First-principles data

LDA gives cubic ordered CoSi0.75Ge1.25 in P-43m a density of electronic states g(E) within roughly 0.4 eV on either side of the Fermi level of 0.440 states/eV per atom, a highest Gamma-point phonon wavenumber of the calculated cell of 318.8 cm^-1 and a ΔE_mix vs. Fm-3m CoSi2 and Fm-3m CoGe2 of 36.77 meV/atom. r2SCAN+SOC gives W4Si3Ge5 in Imm2 (at 5 GPa) a density of electronic states g(E) within roughly 0.4 eV on either side of the Fermi level of 0.166 states/eV per atom. LAK gives trigonal Fe2Al in P-3m1 a density of electronic states g(E) within roughly 0.4 eV on either side of the Fermi level of 0.350 states/eV per atom, a spin polarisation near the Fermi level of -10.42 % and a largest on-site spin moment of 2.639 μB. LDA gives Ge4SnSi2C in Pm a density of electronic states g(E) within roughly 0.4 eV on either side of the Fermi level of 0.244 states/eV per atom and a ΔE_mix vs. Pm Ge4Si3C and Pm Ge4Sn3C of 71.10 meV/atom. HSE06 predicts that rhombohedral Co2NiCu3Sn6 in R-3 (at 16 gigapascals) has a density of electronic states g(E) within roughly 0.4 eV on either side of the Fermi level of 0.348 states/eV per atom. HSE06 predicts that IrRh3In4 in Im-3m has a density of electronic states g(E) within roughly 0.4 eV on either side of the Fermi level of 0.329 states/eV per atom, a highest Gamma-point phonon wavenumber of the calculated cell of 207.0 cm^-1 and a ΔE_mix vs. Pm-3m RhIn and Pm-3m IrIn of -8.320 meV/atom. r2SCAN predicts that CuAu-I-type PtMn (ε_[001] = -1.6%, uniaxial) (remark: doubtful: the run may have ended in a false, metastable or unconverged electronic or spin state) has a density of electronic states g(E) within roughly 0.4 eV on either side of the Fermi level of 0.325 states/eV per atom, a highest Gamma-point phonon wavenumber of the calculated cell of 220.2 cm^-1 and a largest on-site spin moment of 4.109 μB. Experiment gives unstrained PtMn (P4/mmm) an ordered moment of 4.3 μB (for Mn, neutron diffraction). optB88-vdW gives Hf3TeSe in Cmcm a density of electronic states g(E) within roughly 0.4 eV on either side of the Fermi level of 0.469 states/eV per atom. PBEsol gives Cd7S2Se2Te3 in C2/m a density of electronic states g(E) within roughly 0.4 eV on either side of the Fermi level of 0.246 states/eV per atom. HSE06 predicts that RuPd2Al3 in P4/mmm has a density of electronic states g(E) within roughly 0.4 eV on either side of the Fermi level of 0.214 states/eV per atom and a highest Gamma-point phonon wavenumber of the calculated cell of 407.2 cm^-1. PBEsol gives tetragonal Sr3Ga2S6 in I4/mmm a density of electronic states g(E) within roughly 0.4 eV on either side of the Fermi level of 0.164 states/eV per atom, a GH of 12.62 GPa, an E_VRH of 35.26 GPa, a C11 of 75.29 GPa, a C12 of 71.93 GPa and a C13 of 29.40 GPa. HSE06 gives Ti4MgCd in Cmmm (remark: doubtful: the average over energy may be far from the value at the Fermi level itself, and can even change the other way) a density of electronic states g(E) within roughly 0.4 eV on either side of the Fermi level of 0.416 states/eV per atom. OFR2 gives orthorhombic NbV4Ge in Cmmm a density of electronic states g(E) within roughly 0.4 eV on either side of the Fermi level of 1.001 states/eV per atom. r2SCAN+SOC gives Ti5MoN6 in P-3m1 a density of electronic states g(E) within roughly 0.4 eV on either side of the Fermi level of 0.465 states/eV per atom. WC predicts that monoclinic ZrZn5 in P2/m has a density of electronic states g(E) within roughly 0.4 eV on either side of the Fermi level of 0.395 states/eV per atom. rVV10 gives monoclinic SrCa2Ni3Si6 in C2/m a density of electronic states g(E) within roughly 0.4 eV on either side of the Fermi level of 0.343 states/eV per atom. LDA (VWN) gives fluorite-type PtSn2 (remark: doubtful) a density of electronic states g(E) within roughly 0.4 eV on either side of the Fermi level of 0.434 states/eV per atom. rev-vdW-DF2 gives tetragonal RuCuAl4 in P4/mcc a density of electronic states g(E) within roughly 0.4 eV on either side of the Fermi level of 0.543 states/eV per atom. r2SCAN+rVV10 gives orthorhombic VCr2Co6Al3 in Immm a density of electronic states g(E) within roughly 0.4 eV on either side of the Fermi level of 0.534 states/eV per atom, a spin polarisation near the Fermi level of 83.47 %, a largest on-site spin moment of 1.947 μB and a ΔE_mix vs. Fm-3m CrCo2Al and Fm-3m VCo2Al of -16.09 meV/atom. r2SCAN gives hexagonal ScNi3B2 in P6/mmm a density of electronic states g(E) within roughly 0.4 eV on either side of the Fermi level of 0.588 states/eV per atom and a highest Gamma-point phonon wavenumber of the calculated cell of 679.9 cm^-1. r2SCAN-L predicts that orthorhombic Pt3Ge2 in Cmcm has a density of electronic states g(E) within roughly 0.4 eV on either side of the Fermi level of 0.381 states/eV per atom. PBEsol predicts that monoclinic Cr5Cu in P2/m has a density of electronic states g(E) within roughly 0.4 eV on either side of the Fermi level of 0.972 states/eV per atom. LDA predicts that Fe2AlGe in P4/mmm has a density of electronic states g(E) within roughly 0.4 eV on either side of the Fermi level of 0.886 states/eV per atom and a largest on-site spin moment of 0.000 μB. r2SCAN+rVV10 gives monoclinic ordered Sn2Se0.5S2.5 in Pm a density of electronic states g(E) within roughly 0.4 eV on either side of the Fermi level of 0.315 states/eV per atom, a highest Gamma-point phonon wavenumber of the calculated cell of 286.1 cm^-1 and a ΔE_mix vs. R-3m Sn2Se3 and R-3m Sn2S3 of -0.780 meV/atom.